compound & case & functional & remark & In 1s binding energy shift without final-state effects, relative to the In average in the defect-free film [eV] & In 1s BE shift (initial state only, same atom, defective minus pristine) [eV] \\
\hline
am-InGaZnO$_4$ & In atom (bonded to 5 O; 3.73 Å from the defect) at an O vacancy holding two H (charge 0; as two H on metals; the missing O was bonded to 1 In, 1 Ga and 1 Zn; nearest metals Ga at 1.9 Å, Zn at 2.3 Å, In at 2.5 Å, Ga at 2.8 Å and Ga at 3.1 Å) & r2SCAN & not checked against measurements; a learned potential made the glass; includes a lasting rearrangement of the glass; with the core hole its sign may differ & -0.15 & 0.04 \\